Simulation summary

baddeleyite-type HfO2, complex of a Cu interstitial and an In atom occupying a Hf lattice site (Cu_i–In_Hf), charge +1, spin 1/2, about C1 symmetry, nucleus: Hf with 7 O at 2.04 to 2.25 Å, 3.78 Å from the atom with the most spin by r²SCAN on HSE06 geometries → ∫(ρ↑ − ρ↓) dV over the atom's Voronoi cell 0.003 electrons
rutile TiO2, Pt atom occupying a Ti lattice site (PtTi), charge +1, spin 1/2, about C1 symmetry, nucleus: Ti with 6 O at 1.82 to 2.12 Å, 2.12 Å from the atom with the most spin by HSE → ∫(ρ↑ − ρ↓) dV over the atom's Voronoi cell -0.012 electrons, s contribution to the site's PAW-sphere spin magnetisation -0.001 electrons, p-orbital spin population in the atom's PAW sphere -0.002 electrons, Nd↑ − Nd↓ in the atom's PAW sphere -0.010 electrons
GaAs (gallium arsenide), complex of a Be atom occupying a Ga lattice site and an As antisite on the Ga site (BeGa–AsGa), charge 0, spin 1/2, about Cs symmetry, nucleus: Ga with 4 As at 2.45 to 2.46 Å, 6.13 Å from the atom with the most spin by r²SCAN on HSE06 geometries → ∫(ρ↑ − ρ↓) dV over the atom's Voronoi cell 0.008 electrons
Si, Ti interstitial (Ti_i), charge 0, spin 1, about C3v symmetry, nucleus: Si with 4 Si at 2.35 to 2.36 Å, 4.52 Å from the atom with the most spin, mean of 3 alike by HSE (remark: the ground state is unsure) → ∫(ρ↑ − ρ↓) dV over the atom's Voronoi cell 0.002 electrons, s contribution to the site's PAW-sphere spin magnetisation -0.002 electrons, p-orbital spin population in the atom's PAW sphere -0.003 electrons, Nd↑ − Nd↓ in the atom's PAW sphere 0.002 electrons
monoclinic ZrO2 in P21/c, #14, complex of an O monovacancy and an Y atom occupying a Zr lattice site (VO–YZr), charge 0, spin 1/2, on the O site with 3 Zr at a mean 2.09 Å, about C1 symmetry, nucleus: Y with 6 O at 2.16 to 2.29 Å, part of the defect, 4.08 Å from the atom with the most spin by PBEsol on HSE06 geometries → ∫(ρ↑ − ρ↓) dV over the atom's Voronoi cell 0.142 electrons
4H-SiC, complex of a vanadium atom occupying a Si lattice site and a S atom occupying a C lattice site, 4H polytype, charge +2, spin 1/2, on the quasi-cubic site of C and the quasi-cubic site of Si, about Cs symmetry, nucleus: C with 3 Si at 1.87 to 1.92 Å and 1 V at 1.88 Å, 1.88 Å from the atom with the most spin by r²SCAN on HSE06 geometries → ∫(ρ↑ − ρ↓) dV over the atom's Voronoi cell -0.050 electrons
Si2N2O in Cmc21, #36, Ni atom occupying a Si lattice site (NiSi), charge 0, spin 2, about C1 symmetry, nucleus: Ni with 1 O at 1.77 Å and 3 N at 1.84 to 1.90 Å, part of the defect and with the most spin by PBEsol on HSE06 geometries → ∫(ρ↑ − ρ↓) dV over the atom's Voronoi cell 1.875 electrons
monoclinic Ga2O3, complex of a Fe atom occupying a Ga lattice site and a F atom occupying an O lattice site (FeGa–FO), charge 0, spin 2, on the O site with 3 Ga at a mean 1.91 Å and the Ga site with 6 O at a mean 2.00 Å, about C1 symmetry, nucleus: Fe with 5 O at 1.98 to 2.19 Å and 1 F at 2.26 Å, part of the defect and with the most spin by PBEsol on HSE06 geometries → ∫(ρ↑ − ρ↓) dV over the atom's Voronoi cell 3.636 electrons
bixbyite In2O3 in Ia-3, Ru on In's site, charge +1, spin 1, on the In site with 6 O at a mean 2.18 Å, about Ci symmetry, nucleus: Ru with 6 O at 1.97 to 2.05 Å, part of the defect and with the most spin by HSE → ∫(ρ↑ − ρ↓) dV over the atom's Voronoi cell 1.628 electrons, s contribution to the site's PAW-sphere spin magnetisation 0.008 electrons, p-orbital spin population in the atom's PAW sphere 0.006 electrons, Nd↑ − Nd↓ in the atom's PAW sphere 1.575 electrons, f-electron spin density integrated over the atomic PAW sphere 0.001 electrons
zinc-blende SiGe in F-43m, S on Si's site, an ordered alloy, charge +1, spin 1/2, about Td symmetry, nucleus: Si with 4 Ge at 2.40 to 2.41 Å, 5.97 Å from the atom with the most spin, mean of 12 alike by HSE → ∫(ρ↑ − ρ↓) dV over the atom's Voronoi cell 0.008 electrons, s contribution to the site's PAW-sphere spin magnetisation 0.001 electrons, p-orbital spin population in the atom's PAW sphere 0.002 electrons
hexagonal La2O3 in P-3m1, #164, complex of a Si atom occupying a La lattice site and a F atom occupying an O lattice site (SiLa–FO), charge +1, spin 1/2, on the O site with 6 La at a mean 2.73 Å, about C1 symmetry, nucleus: La with 7 O at 2.32 to 2.88 Å, 3.76 Å from the atom with the most spin by HSE (remark: this charge is never the stable one; the cell is far too small for this state) → ∫(ρ↑ − ρ↓) dV over the atom's Voronoi cell 0.115 electrons, s contribution to the site's PAW-sphere spin magnetisation 0.002 electrons, p-orbital spin population in the atom's PAW sphere 0.004 electrons, Nd↑ − Nd↓ in the atom's PAW sphere 0.049 electrons, f-electron spin density integrated over the atomic PAW sphere 0.008 electrons
HfSiO4 in I41/amd, P on Si's site next to a vacancy of Si, charge 0, spin 1/2, about C1 symmetry, nucleus: Si with 4 O at 1.62 to 1.63 Å, 2.9 Å from the atom with the most spin by DD-PBE0 on HSE06 geometries → ∫(ρ↑ − ρ↓) dV over the atom's Voronoi cell 0.000 electrons